| compound | theory | remark | result |
|---|---|---|---|
| a-Hf₀.₈Zr₀.₂O₁.₂₂N₀.₅₂/GaN insulator-semiconductor interface | r2SCAN | a learned potential made the glass | density of the dielectric 8.613 g cm⁻³; optical permittivity of the dielectric 5.114 |
| Pt3Pb on Ge(110) | r2SCAN | - | areal energy density of the interface -1.04 J/m² |
| orthorhombic BaZnOS(010) with a monoclinic LaNbO₄(110) overlayer | r2SCAN+rVV10 with HSE06 band edges | - | barrier height for holes going from LaNbO₄ to BaZnOS -0.51 eV; barrier height for electrons going from BaZnOS to LaNbO₄ 1.37 eV |
| P4/nmm Ba2OTe(001) on I-4 ZnAl2Se4(100) | r2SCAN+rVV10 | - | interfacial work of separation 0.21 J/m²; shortest film–substrate distance 3.40 Å; interface dipole potential step ΔV -0.25 eV |
| orthorhombic Ga(100)/orthorhombic GeS(100) | r2SCAN+rVV10 with HSE06 band edges | this method failed a lab check: a barrier's change between two metals on one substrate | n-type barrier height 0.78 eV; p-type barrier height 0.91 eV |
| film of AlSr on a-ZrO₂ | r2SCAN | a learned potential made the glass | electrode work function (WF) after interface cleavage 2.683 eV; W_sep (unrelaxed) 2.371 J/m² |
| Y3Si5 on Cd2SeTe(001) | r2SCAN | - | areal energy density of the interface -0.34 J/m² |
| Ca in Rh at 800 K | r2SCAN | - | segregation free energy at grain boundaries (ΔF_seg) -1.232 eV; most negative segregation energy -1.516 eV; volume change per solute atom 7.423 Å³ |